Cu2HgSnTe4 (I-42m, No. 121), lithium on the mercury site, growth conditions giving the lowest defect formation energy
functional: r2SCAN+rVV10 with HSE06 band edges
formation energy in the 0 charge state with the Fermi level at the valence band maximum: 0.39 eV
formation energy in the -1 charge state with the Fermi level at the valence band maximum: 0.41 eV

ordered W0.5Mo0.5TeSe (P-6m2, No. 187), rhenium on the tungsten site, growth conditions giving the lowest defect formation energy
functional: r2SCAN+rVV10 with HSE06 band edges
formation energy in the +1 charge state with the Fermi level at the valence band maximum: 0.74 eV
formation energy in the 0 charge state with the Fermi level at the valence band maximum: 1.42 eV
formation energy in the -1 charge state with the Fermi level at the valence band maximum: 2.80 eV

ordered Cd0.5Zn0.5GeP2 (I-4, No. 82), vanadium on the zinc site, growth conditions giving the lowest defect formation energy
functional: r2SCAN with HSE06 band edges
remark: further charges may be stable
formation energy in the +2 charge state with the Fermi level at the valence band maximum: 0.81 eV
formation energy in the +1 charge state with the Fermi level at the valence band maximum: 0.44 eV
formation energy in the 0 charge state with the Fermi level at the valence band maximum: 1.32 eV
formation energy in the -1 charge state with the Fermi level at the valence band maximum: 3.06 eV
formation energy in the -2 charge state with the Fermi level at the valence band maximum: 5.20 eV
formation energy in the -3 charge state with the Fermi level at the valence band maximum: 7.66 eV

CaSeO4 (I41/a), interstitial Li, in equilibrium with the phases into which the crystal would decompose
functional: r2SCAN with HSE06 band edges
remark: further charges may be stable
formation energy in the +1 charge state with the Fermi level at the valence band maximum: -1.97 eV
formation energy in the 0 charge state with the Fermi level at the valence band maximum: 2.32 eV